At the HSE06 (partly with r2SCAN force constants) + T-matrix and Boltzmann transport level, interstitial B (B_i) in zinc-blende indium phosphide (charge +1, no free-carrier scattering) (remark: the same calculation in r2SCAN missed its lab check on dopants that give free carriers; the defect's scattering is probably a little low) shows a threshold defect concentration (lowering the lattice thermal conductivity at 300 K by 10%) of 7.8e+17 cm⁻³ and a threshold defect concentration (lowering the lattice thermal conductivity at 300 K by 50%) of 2e+19 cm⁻³. At the PBEsol (partly with r2SCAN force constants) + T-matrix and Boltzmann transport level, interstitial H (H_i) in germanium-I (charge -1, no free-carrier scattering) (remark: the same calculation in r2SCAN missed its lab check on dopants that give free carriers; from a small supercell, whose images affect the defect strongly; the host's gap nearly or wholly closes in this functional; sensitive to a small gap between the defect's levels) shows a threshold defect concentration (lowering the lattice thermal conductivity at 300 K by 10%) of 2.4e+19 cm⁻³ and a threshold defect concentration (lowering the lattice thermal conductivity at 300 K by 50%) of 4.8e+20 cm⁻³. At the HSE06 (partly with r2SCAN force constants) + T-matrix and Boltzmann transport level, interstitial Zn (Zn_i) in 4H-silicon carbide in P63mc, no. 186 (4H polytype, charge +2, no free-carrier scattering, averaged over directions) (remark: the same calculation in r2SCAN missed its lab check on dopants that give free carriers; the defect's scattering is probably a little low) shows a threshold defect concentration (lowering the lattice thermal conductivity at 300 K by 10%) of 2.1e+18 cm⁻³ and a threshold defect concentration (lowering the lattice thermal conductivity at 300 K by 50%) of 4.6e+19 cm⁻³. According to PBEsol (partly with r2SCAN force constants) + T-matrix and Boltzmann transport, a Mn-on-Ga substitution (MnGa) in zinc-blende gallium arsenide (charge -1, 5 unpaired electrons, no free-carrier scattering) (remark: the same calculation in r2SCAN missed its lab check on dopants that give free carriers; the defect's scattering is probably a little low; leaves out scattering by the defect's spin or reorientation) has a threshold defect concentration (lowering the lattice thermal conductivity at 300 K by 10%) of 2e+19 cm⁻³ and a threshold defect concentration (lowering the lattice thermal conductivity at 300 K by 50%) of 4e+20 cm⁻³. At the HSE06 (partly with r2SCAN force constants) + T-matrix and Boltzmann transport level, Mn on Si's site in β-Si3N4 in P63/m (charge -2, 5 unpaired electrons, no free-carrier scattering, averaged over directions) (remark: the same calculation in r2SCAN missed its lab check on dopants that give free carriers; the defect's scattering is probably a little low; leaves out scattering by the defect's spin or reorientation; may not be converged in the phonon mesh; this method makes the pure crystal's conductivity far too high; a defect's relative effect may be much too large) shows a threshold defect concentration (lowering the lattice thermal conductivity at 300 K by 10%) of 2.8e+18 cm⁻³ and a threshold defect concentration (lowering the lattice thermal conductivity at 300 K by 50%) of 4.2e+19 cm⁻³. At the HSE06 (partly with r2SCAN force constants) + T-matrix and Boltzmann transport level, Se on N's site in wurtzite AlN in P63mc (charge -1, no free-carrier scattering, averaged over directions) (remark: the same calculation in r2SCAN missed its lab check on dopants that give free carriers; the defect's scattering is probably a little low) shows a threshold defect concentration (lowering the lattice thermal conductivity at 300 K by 10%) of 2.5e+18 cm⁻³ and a threshold defect concentration (lowering the lattice thermal conductivity at 300 K by 50%) of 3.8e+19 cm⁻³. At the PBEsol (partly with r2SCAN force constants) + T-matrix and Boltzmann transport level, a vacancy on Sn's site in rutile SnO2 in P42/mnm (charge -4, no free-carrier scattering, averaged over directions) (remark: the same calculation in r2SCAN missed its lab check on dopants that give free carriers; the defect's scattering is probably a little low; the change in the bonds probably reaches beyond the atoms calculated; a lower structure may have been missed; this charge state may not be the stable one) shows a threshold defect concentration (lowering the lattice thermal conductivity at 300 K by 10%) of 8.6e+18 cm⁻³ and a threshold defect concentration (lowering the lattice thermal conductivity at 300 K by 50%) of 1.1e+20 cm⁻³. At the HSE06 (partly with r2SCAN force constants) + T-matrix and Boltzmann transport level, a Ge-on-P substitution (GeP) in c-boron phosphide (charge -1, no free-carrier scattering) (remark: the same calculation in r2SCAN missed its lab check on dopants that give free carriers) shows a threshold defect concentration (lowering the lattice thermal conductivity at 300 K by 10%) of 2.2e+18 cm⁻³ and a threshold defect concentration (lowering the lattice thermal conductivity at 300 K by 50%) of 5e+19 cm⁻³. According to r2SCAN + T-matrix and Boltzmann transport, substitutional Cu (CuSi) in silicon-I (charge -1, no free-carrier scattering) (remark: this method missed its lab check on dopants that give free carriers; rough, as its electronic state depends on the k-points; sensitive to a small gap between the defect's levels) has a threshold defect concentration (lowering the lattice thermal conductivity at 300 K by 10%) of 1.8e+18 cm⁻³ and a threshold defect concentration (lowering the lattice thermal conductivity at 300 K by 50%) of 3.5e+19 cm⁻³. At the HSE06 (partly with r2SCAN force constants) + T-matrix and Boltzmann transport level, Ge on In's site in bixbyite In2O3 in Ia-3 (S6-symmetric In site, charge +1, no free-carrier scattering) (remark: the same calculation in r2SCAN missed its lab check on dopants that give free carriers; the defect's scattering is probably a little low) shows a threshold defect concentration (lowering the lattice thermal conductivity at 300 K by 10%) of 2.9e+20 cm⁻³. At the r2SCAN + T-matrix and Boltzmann transport level, a Na-on-Hf substitution (NaHf) in m-hafnium oxide (charge -3, no free-carrier scattering, averaged over directions) (remark: this method missed its lab check on dopants that give free carriers; the defect's scattering is probably a little low; the host's anharmonic force constants fit less well than usual) shows a threshold defect concentration (lowering the lattice thermal conductivity at 300 K by 10%) of 3.9e+19 cm⁻³ and a threshold defect concentration (lowering the lattice thermal conductivity at 300 K by 50%) of 5.6e+20 cm⁻³. According to r2SCAN + T-matrix and Boltzmann transport, a B-on-In substitution (BIn) in zinc-blende indium arsenide in F-43m, no. 216 (neutral) (remark: this method missed its lab check; the host's gap nearly or wholly closes in this functional) has a threshold defect concentration (lowering the lattice thermal conductivity at 300 K by 10%) of 1.3e+19 cm⁻³ and a threshold defect concentration (lowering the lattice thermal conductivity at 300 K by 50%) of 2e+20 cm⁻³. According to PBEsol (partly with r2SCAN force constants) + T-matrix and Boltzmann transport, interstitial Al in BN in F-43m (charge +3, no free-carrier scattering) (remark: the same calculation in r2SCAN missed its lab check on dopants that give free carriers; the defect's scattering is probably a little low) has a threshold defect concentration (lowering the lattice thermal conductivity at 300 K by 10%) of 2.4e+18 cm⁻³ and a threshold defect concentration (lowering the lattice thermal conductivity at 300 K by 50%) of 3.6e+19 cm⁻³. At the r2SCAN + T-matrix and Boltzmann transport level, Sc on Al's site in alpha-Al2O3 in R-3c (neutral, averaged over directions) (remark: this method missed its lab check) shows a threshold defect concentration (lowering the lattice thermal conductivity at 300 K by 10%) of 7.3e+19 cm⁻³. At the PBEsol (partly with r2SCAN force constants) + T-matrix and Boltzmann transport level, a Sn-on-Ge substitution (SnGe) in rutile germanium dioxide in P42/mnm, no. 136 (neutral, averaged over directions) (remark: the same calculation in r2SCAN missed its lab check) shows a threshold defect concentration (lowering the lattice thermal conductivity at 300 K by 10%) of 6.9e+19 cm⁻³. At the PBEsol (partly with r2SCAN force constants) + T-matrix and Boltzmann transport level, an Y-on-Zn substitution (YZn) in wurtzite zinc oxide (charge +1, no free-carrier scattering, averaged over directions) (remark: the same calculation in r2SCAN missed its lab check on dopants that give free carriers; the defect's scattering is probably a little low) shows a threshold defect concentration (lowering the lattice thermal conductivity at 300 K by 10%) of 1.3e+19 cm⁻³ and a threshold defect concentration (lowering the lattice thermal conductivity at 300 K by 50%) of 2.9e+20 cm⁻³. At the PBEsol (partly with r2SCAN force constants) + T-matrix and Boltzmann transport level, a Sb-on-Ga substitution (SbGa) in indium gallium zinc oxide (ZnInGaO4) in R3m, no. 160 (ordered model, neutral, averaged over directions) (remark: the same calculation in r2SCAN missed its lab check; the real, disordered material conducts heat much less well) shows a threshold defect concentration (lowering the lattice thermal conductivity at 300 K by 10%) of 1.3e+19 cm⁻³ and a threshold defect concentration (lowering the lattice thermal conductivity at 300 K by 50%) of 3.4e+20 cm⁻³. At the HSE06 (partly with r2SCAN force constants) + T-matrix and Boltzmann transport level, an Er-on-Ga substitution (ErGa) in wurtzite gallium nitride (neutral, averaged over directions) (remark: the same calculation in r2SCAN missed its lab check; from a small supercell, whose images affect the defect strongly) shows a threshold defect concentration (lowering the lattice thermal conductivity at 300 K by 10%) of 3.1e+18 cm⁻³ and a threshold defect concentration (lowering the lattice thermal conductivity at 300 K by 50%) of 6.3e+19 cm⁻³. According to HSE06 (partly with r2SCAN force constants) + T-matrix and Boltzmann transport, a Nb-on-Mg substitution (NbMg) in B1 magnesium oxide (charge +3, no free-carrier scattering) (remark: the same calculation in r2SCAN missed its lab check on dopants that give free carriers; the defect's scattering is probably a little low) has a threshold defect concentration (lowering the lattice thermal conductivity at 300 K by 10%) of 2e+19 cm⁻³ and a threshold defect concentration (lowering the lattice thermal conductivity at 300 K by 50%) of 2.9e+20 cm⁻³. According to PBEsol (partly with r2SCAN force constants) + T-matrix and Boltzmann transport, a B-on-Sb substitution (BSb) in B3 aluminum antimonide (charge -2, no free-carrier scattering) (remark: the same calculation in r2SCAN missed its lab check on dopants that give free carriers; the defect's scattering is probably a little low) has a threshold defect concentration (lowering the lattice thermal conductivity at 300 K by 10%) of 7.6e+18 cm⁻³ and a threshold defect concentration (lowering the lattice thermal conductivity at 300 K by 50%) of 1.2e+20 cm⁻³. At the r2SCAN + T-matrix and Boltzmann transport level, a Mg-on-Ge substitution (MgGe) in zinc-blende Ge0.5Si0.5 (ordered model, neutral, 2 unpaired electrons) (remark: this method missed its lab check; leaves out scattering by the defect's spin or reorientation; the change in the bonds probably reaches beyond the atoms calculated; rough, as its electronic state depends on the k-points; the real, disordered material conducts heat much less well; sensitive to a small gap between the defect's levels) shows a threshold defect concentration (lowering the lattice thermal conductivity at 300 K by 10%) of 2.7e+18 cm⁻³ and a threshold defect concentration (lowering the lattice thermal conductivity at 300 K by 50%) of 3.8e+19 cm⁻³. At the r2SCAN + T-matrix and Boltzmann transport level, an As-on-O substitution (AsO) in β-gallium oxide in C2/m, no. 12 (threefold (two tetrahedral Ga neighbors) O site, charge +1, no free-carrier scattering, averaged over directions) (remark: this method missed its lab check on dopants that give free carriers; the defect's scattering is probably a little low) shows a threshold defect concentration (lowering the lattice thermal conductivity at 300 K by 10%) of 2.6e+19 cm⁻³ and a threshold defect concentration (lowering the lattice thermal conductivity at 300 K by 50%) of 4.8e+20 cm⁻³. According to HSE06 (partly with r2SCAN force constants) + T-matrix and Boltzmann transport, substitutional In (InC) in diamond (carbon) (charge +1, 2 unpaired electrons, no free-carrier scattering) (remark: the same calculation in r2SCAN missed its lab check on dopants that give free carriers; leaves out scattering by the defect's spin or reorientation; rough, as its spin state depends on the k-points) has a threshold defect concentration (lowering the lattice thermal conductivity at 300 K by 10%) of 6.8e+17 cm⁻³ and a threshold defect concentration (lowering the lattice thermal conductivity at 300 K by 50%) of 1.1e+19 cm⁻³.